Task: estimate the MS1 result for HfIrAl2 (Cmcm).
Answer: DOS within ~0.4 eV of EF 0.464 states/eV per atom

Q: What does hybrid DFT (HSE06) give for a neutral Ba vacancy (4-fold site) in Ba3CuIn (C2/m) (30-atom cell) (remark: doubtful: a reported test of magnetic order or of stability may not show what is said of it)?
A: The DOS within ~0.4 eV of EF is 0.771 states/eV per atom.

Q: What does DFT (PBEsol) give for rhombohedral Co3Cu4 (R3m, rhombohedral)?
A: The DOS within ~0.4 eV of EF is 0.733 states/eV per atom, the spin polarisation of the electronic states near the Fermi level is -51.63 % and the largest local magnetic moment (spin contribution) is 1.631 μ_B.

Q: What does BEEF-vdW give for tetragonal Nb2Ru3In (P4/mmm, tetragonal)?
A: The DOS within ~0.4 eV of EF is 0.918 states/eV per atom.

Task: estimate the r2SCAN+rVV10 result for neutral V_{Ni} in tetragonal KNa2NiO2 (I4/mmm, tetragonal) (30-atom simulation cell).
Answer: DOS within ~0.4 eV of EF 0.198 states/eV per atom, spin polarisation of the electronic states near the Fermi level -99.01 %, total magnetization of the cell 5 μ_B and largest local magnetic moment (spin contribution) 0.951 μ_B

Task: estimate the BEEF-vdW result for Sb_{Nb} in A15 Nb3Rh (substitution level 1/24).
Answer: DOS within ~0.4 eV of EF 0.917 states/eV per atom

Q: What does hybrid DFT (HSE06) give for neutral Pd_{Cu} in orthorhombic RbPdCuF5 (Imma, orthorhombic) (32-atom simulation cell)?
A: The DOS within ~0.4 eV of EF is 0.000 states/eV per atom, the total magnetization of the cell is 1 μ_B and the largest local magnetic moment (spin contribution) is 1.520 μ_B.

Q: What does DFT (LDA) give for hexagonal W3MoC4 (P-6m2, hexagonal)?
A: The DOS within ~0.4 eV of EF is 0.184 states/eV per atom.

Q: What does optB88-vdW give for trigonal K3ScTa2O9 (P-3m1, trigonal)?
A: The DOS within ~0.4 eV of EF is 0.577 states/eV per atom.

Q: What does hybrid DFT (HSE06) give for N_{Ge} (site 3 of 6) in monoclinic Sn3Ge3Si (Cm, monoclinic) (16.7% N substitution)?
A: The DOS within ~0.4 eV of EF is 0.121 states/eV per atom.

Task: estimate the DFT (r2SCAN) result for orthorhombic Ag2PO4 (Fddd, orthorhombic) (remark: doubtful: it relaxed to a cell whose proportions differ from the given one's by over 8%).
Answer: DOS within ~0.4 eV of EF 0.412 states/eV per atom

Task: estimate the DFT (PBEsol) result for neutral Mg_{Pd} (site 1 of 5) in tetragonal MgVPd14 (P4/mmm, tetragonal) (32-atom simulation cell).
Answer: DOS within ~0.4 eV of EF 1.138 states/eV per atom, spin polarisation of the electronic states near the Fermi level 6.52 %, total magnetization of the cell 1.647 μ_B and largest local magnetic moment (spin contribution) 0.736 μ_B

Q: What does DFT (PBEsol) give for a neutral Mg-on-Pt antisite (next to 5 Mg and 4 Zr) in Mg3ZrPt2 (Pmc21) (24-atom cell)?
A: The DOS within ~0.4 eV of EF is 0.527 states/eV per atom.

Q: What does DFT (r2SCAN) give for Te_{Se} (site 2 of 2) in triclinic La6IrP2Se3 (P-1, triclinic) (substitution level 1/9)?
A: The DOS within ~0.4 eV of EF is 0.536 states/eV per atom.

Q: What does r2SCAN+D4 give for tetragonal YbZn11 (I41/amd, tetragonal)?
A: The DOS within ~0.4 eV of EF is 0.915 states/eV per atom.

Task: estimate the DFT (PBEsol) result for orthorhombic Ba2SrAu3Zn6Ga3 (Fmm2, orthorhombic).
Answer: DOS within ~0.4 eV of EF 0.494 states/eV per atom and enthalpy of mixing ΔH_mix from the I4mm end members BaAuZn2Ga and SrAuZn2Ga 1.491 meV atom⁻¹

Q: What does LDA+U give for trigonal Ba3LaFe2O9 (P-3m1, trigonal)?
A: The DOS within ~0.4 eV of EF is 0.278 states/eV per atom, the spin polarisation of the electronic states near the Fermi level is 42.82 % and the largest local magnetic moment (spin contribution) is 3.316 μ_B.

Q: What does rev-vdW-DF2 give for orthorhombic Y3Au3Ag3In2Ga (Imm2, orthorhombic)?
A: The DOS within ~0.4 eV of EF is 0.370 states/eV per atom.

Q: What does hybrid DFT (HSE06) give for Sb_{W} in orthorhombic WPt2 (Immm, orthorhombic) (substitution level 1/9)?
A: The DOS within ~0.4 eV of EF is 0.387 states/eV per atom.

Task: estimate the DFT (PBEsol) result for Sr_{Ba} (next to 4 Ag and 3 Cu) in orthorhombic Ba2AgCu (Pmc21, orthorhombic) (substitution level 1/16).
Answer: DOS within ~0.4 eV of EF 0.679 states/eV per atom

Q: What does OFR2 give for monoclinic Hf3PtS4Te4 (P2/m, monoclinic)?
A: The DOS within ~0.4 eV of EF is 0.268 states/eV per atom.

Q: What does rev-vdW-DF2 give for Zn_{Fe} in cubic Nb6FeSn (Pm-3, cubic) (substitution level 1/4)?
A: The DOS within ~0.4 eV of EF is 1.023 states/eV per atom, the spin polarisation of the electronic states near the Fermi level is 8.44 %, the total magnetization of the cell is 1.275 μ_B and the largest local magnetic moment (spin contribution) is 0.781 μ_B.

Q: What does r2SCAN+D3(BJ) give for I substituting for Te (site 2 of 2) in Y3SnTe2 (C2/c) (1 in 12)?
A: The DOS within ~0.4 eV of EF is 0.341 states/eV per atom.

Task: estimate the GAM result for orthorhombic BaNiZnGe2 (F222, orthorhombic).
Answer: DOS within ~0.4 eV of EF 0.604 states/eV per atom

Q: What does DFT (LDA) give for neutral V_{Ni} in monoclinic WPt2Ni2 (C2/m, monoclinic) (30-atom simulation cell)?
A: The DOS within ~0.4 eV of EF is 0.852 states/eV per atom.

Q: What does r2SCAN+SOC give for S_{B} (site 4 of 4) in orthorhombic TiNb3B4 (Pmm2, orthorhombic) (substitution level 1/16)?
A: The DOS within ~0.4 eV of EF is 0.234 states/eV per atom.

Q: What does DFT (r2SCAN) give for NiSe (R-3m)?
A: The DOS within ~0.4 eV of EF is 0.739 states/eV per atom.

Q: What does WC give for Ag substituting for Pd (site 2 of 3) in La2ScPd4Sb3 (P-4m2) (25% Ag)?
A: The DOS within ~0.4 eV of EF is 0.487 states/eV per atom.

Task: estimate the r2SCAN+SOC result for Na_{Si} in tetragonal Nb3Si2 (P4/mbm, tetragonal) (substitution level 1/12).
Answer: DOS within ~0.4 eV of EF 0.497 states/eV per atom

Task: estimate the DFT (r2SCAN) result for neutral V_{Sn} in monoclinic In6GaSn2 (C2/m, monoclinic) (27-atom simulation cell).
Answer: DOS within ~0.4 eV of EF 0.461 states/eV per atom

Task: estimate the DFT (LDA) result for H_{O} in tetragonal Bi2O2Te (I4/mmm, tetragonal) (25% H substitution) (remark: doubtful: the average over energy may be far from the value at the Fermi level itself, and can even change the other way).
Answer: DOS within ~0.4 eV of EF 0.337 states/eV per atom

Task: estimate the DFT (PBEsol) result for Au substituting for Pd in Ti3Pd (Pm-3n) (1 in 8).
Answer: DOS within ~0.4 eV of EF 1.287 states/eV per atom